First-principles data

Formula  Space group  System  Theory  Remark  Surface energy [J/m²]
(1 1 2) ZnMgNd2As2O2 surface  P-4m2, tetragonal  -  r2SCAN+rVV10  -  1.32
(3 1 0) A15 HgTi3 surface  -  -  r²SCAN  -  1.99
orthorhombic Mn2B  Fddd  (113) surface  r²SCAN  -  2.67
LaAg2Bi2  Cmcm  (111) surface  r2SCAN+rVV10  -  0.92
(0001) GeSi7 surface  R3m, rhombohedral  -  r²SCAN  may be polar  1.62
Eu3Pd3ZnAs4  Pmmm  (111) surface  r²SCAN  -  0.77
niccolite (nickel arsenide)  -  (11-20) facet, non-spin-polarized  r2SCAN+rVV10  -  1.20
(3 1 0) ZnHf3O surface  Pm-3m, cubic  -  r²SCAN  perhaps lowered by a distortion  1.48
(2 1 1) Cu13Li3 surface  Im-3m, cubic  -  r²SCAN  -  1.48
(1 0 0) metaarsenic acid surface  P21/c, monoclinic  -  r2SCAN+rVV10  -  0.14
NdAu3In3  Pmmn  (013) surface  r²SCAN  -  0.83
(2 3 0) Hg4Te3Se surface  Pmn21, orthorhombic  -  r2SCAN+rVV10  -  0.23
AgZnInTe3  Cm  (001) surface  r2SCAN+rVV10  -  0.47
Hf2Ni3Ga5  Cmc21  (132) surface, no spin  r²SCAN  -  1.60
(0 1 0) CdCa2As2 surface  Cm, monoclinic  -  r2SCAN+rVV10  -  1.13
(11-20) PdHfAs surface  P-62m, hexagonal  -  r²SCAN  -  1.19